DFT results

With hybrid DFT (HSE06), we obtain for orthorhombic Y$_4$IrSi$_7$ (space group Cmmm, no. 65) (dopants on nearby sites) (remark: doubtful: it includes the strain energy of another functional's geometry) an energy of the pair relative to the two isolated defects of 3.412 eV.

Calculations on triclinic YMgZn$_{11}$ (space group P1, no. 1) (dopants on nearby sites) with vdW-DF (remark: doubtful: it includes the strain energy of another functional's geometry) yield an energy of the pair relative to the two isolated defects of 0.116 eV.

With r²SCAN+SOC, we obtain for tetragonal Y$_7$TaIr$_6$Au$_2$ (space group I4/mmm, no. 139) (intermediate defect pair) (remark: doubtful: it includes the strain energy of another functional's geometry) an energy of the pair relative to the two isolated defects of -0.005 eV.

Calculations on orthorhombic In$_4$Ga$_4$Te$_7$I (space group Imma, no. 74) (large pair separation) with DFT (PBEsol) (remark: doubtful) yield an energy of the pair relative to the two isolated defects of 0.051 eV.

Calculations on Co6Al5CdSi3 (space group P31m) (far pair) with DFT (PBEsol) (remark: doubtful) yield an energy of the pair relative to the two isolated defects of -0.013 eV.

Calculations on triclinic Sr$_3$Ca$_{15}$Bi$_2$Te$_{16}$ (space group P1, no. 1) (large pair separation) with PET-OMat-S (machine-learned potential) yield an energy of the pair relative to the two isolated defects of 0.448 eV.

With PET-MAD-S 1.6 (machine-learned potential), we obtain for monoclinic Ta$_7$MoSi$_4$ (space group C2, no. 5) (intermediate defect pair) an energy of the pair relative to the two isolated defects of -0.023 eV.

Calculations on orthorhombic Mg$_5$PbNb$_2$Ir$_8$ (space group Fmm2, no. 42) (dopants on nearby sites) with PET-OMAD-S (machine-learned potential) yield an energy of the pair relative to the two isolated defects of 0.441 eV.

With PET-OMat-S (machine-learned potential), we obtain for NaAl11N12 (space group P1) (middle pair) (remark: doubtful: the cell, or its vacuum, may be too small for this result) an energy of the pair relative to the two isolated defects of 0.220 eV.

Calculations on Al21Si2P10As9 (space group P1) (close pair) with r²SCAN-L (remark: doubtful: it includes the strain energy of another functional's geometry) yield an energy of the pair relative to the two isolated defects of -0.460 eV.

With MS-B86bl, we obtain for triclinic Be$_{13}$AsTe$_{12}$ (space group P1, no. 1) (dopants on nearby sites) (remark: doubtful: it includes the strain energy of another functional's geometry) an energy of the pair relative to the two isolated defects of 0.053 eV.

Calculations on monoclinic Pt$_8$ZrSn$_7$ (space group C2/m, no. 12) (dopants on nearby sites) with CHGNet 0.3.0 (machine-learned potential) yield an energy of the pair relative to the two isolated defects of 0.050 eV.

With hybrid DFT (HSE06), we obtain for Ba7YAu2Ga2 (space group Imma) (far pair) (remark: doubtful: it includes the strain energy of another functional's geometry) an energy of the pair relative to the two isolated defects of 0.218 eV.

With HSE12s, we obtain for Sr4Ta2PN5 (space group P1) (close pair) (remark: doubtful: it includes the strain energy of another functional's geometry) an energy of the pair relative to the two isolated defects of -0.718 eV.

Calculations on orthorhombic Hf$_4$Zn$_5$GaAl$_6$ (space group Fmmm, no. 69) (intermediate defect pair) with optB88-vdW (remark: doubtful: it includes the strain energy of another functional's geometry) yield an energy of the pair relative to the two isolated defects of 0.011 eV.

Calculations on triclinic Ca$_2$In$_4$O$_7$N (space group P1, no. 1) (intermediate defect pair) with MACE-MPA-0+D3(BJ) (machine-learned potential) yield an energy of the pair relative to the two isolated defects of 0.484 eV.

With DFT (r2SCAN), we obtain for monoclinic Mg$_4$Al$_2$Ta$_2$SeN$_7$ (space group Cc, no. 9) (intermediate defect pair) an energy of the pair relative to the two isolated defects of -0.612 eV.

Calculations on orthorhombic BaSr$_5$TiO$_8$ (space group Immm, no. 71) (large pair separation) with rigid-ion Morse (force field) yield an energy of the pair relative to the two isolated defects of -0.063 eV.

Calculations on orthorhombic Ti$_9$Ta$_2$Pd$_{16}$ (space group Fmm2, no. 42) (large pair separation) with HSE03 (remark: doubtful: it includes the strain energy of another functional's geometry) yield an energy of the pair relative to the two isolated defects of 0.079 eV.

Calculations on triclinic Ca$_6$Ag$_5$PdAl$_9$ (space group P$\bar{1}$, no. 2) (intermediate defect pair) with DFT (r2SCAN) (remark: doubtful) yield an energy of the pair relative to the two isolated defects of -0.116 eV.

With GFN1-xTB (tight binding), we obtain for AlGe13C2 (space group Cm) (middle pair) (remark: doubtful: it includes the strain energy of another functional's geometry) an energy of the pair relative to the two isolated defects of 0.083 eV.

With hybrid DFT (HSE06), we obtain for triclinic Ag$_4$Zn$_2$Sn$_2$S$_2$Te$_5$I (space group P1, no. 1) (dopants on nearby sites) (remark: doubtful: it includes the strain energy of another functional's geometry) an energy of the pair relative to the two isolated defects of -0.763 eV.

Calculations on rhombohedral Zn$_2$Si$_{33}$C$_{35}$ (space group R3, no. 146) (large pair separation) with r²SCAN+rVV10 (remark: doubtful: it includes the strain energy of another functional's geometry) yield an energy of the pair relative to the two isolated defects of -0.211 eV.

With BEEF-vdW, we obtain for triclinic AlSn$_5$Ge$_8$Te$_{14}$ (space group P1, no. 1) (dopants on nearby sites) (remark: doubtful: it includes the strain energy of another functional's geometry) an energy of the pair relative to the two isolated defects of -0.231 eV.